{"compound": "bare Mo(110)", "system": "band of the in-plane vibration of H bonded to three Mo (the highest in wavenumber of 3 such; one mode per cell) at the reacting site after the step SiH3* → SiH2* + H* (earlier: SiH4 dissociates at its bond to H), 1.1 nm² cell", "method": "r2SCAN+rVV10", "remark": "such values missed their lab check in r2SCAN+rVV10; the product may have lower forms", "harmonic frequency [1/cm]": 919, "harmonic frequency ω of the deuterated analog (D for H) [1/cm]": 652}
{"compound": "hydroxylated monoclinic ZrO₂ (-111) facet with 4.5 μ-OH groups per nm²", "system": "O atom (in C9H17N2O3Zr; bonded to C and O, and to Zr of the surface) of the adsorbed product of the step O-Zr(C5H5)(NMe2)2* + O3 → O-Zr(C5H5)(NMe2)(NMeCH2-OOOH)* (earlier: ZrCp(NMe2)3 binds at O-H and loses NMe2 as HNMe2), coverage = 0.75/nm2", "method": "HSE06 ΔSCF on r2SCAN+rVV10 geometries", "remark": "not checked against measurements; the product may have lower forms; less sure, as electrons probably drifted into a level that the hole pulls down", "chemical shift ΔE_b of the oxygen 1s binding energy relative to oxygen bonded to oxygen in O₃ vapour [eV]": -3.55}
{"compound": "bare Ru(0001) substrate", "system": "ordered monolayer of the carboxylic acid C7HF5O2 (R-COOH → RCOO* + ½ H2, R = pentafluorophenyl), 3.17 molecules per square nanometre, with 2 in the computational cell", "method": "BEEF-vdW on rev-vdW-DF2 geometries", "remark": "this kind of calculation missed its lab check; such changes were mostly too negative", "ΔΦ [eV]": 0.14}
{"compound": "cubic SrTiO3 (Pm-3m) with F on 4.17% of the O sites (2.1×10²¹ cm⁻³)", "system": "periodic array of neutral dopants, at the undoped r2SCAN lattice, no spin-orbit coupling", "method": "HSE06 on r2SCAN geometries", "remark": "not checked against measurements; forms that distort the whole host were lower; unreliable, as the coarse k-mesh may polarize the carriers falsely", "exchange splitting of the valence band maximum (minority minus majority spin) [eV]": -0.010, "conduction band edge spin splitting (minority minus majority) [eV]": 0.051}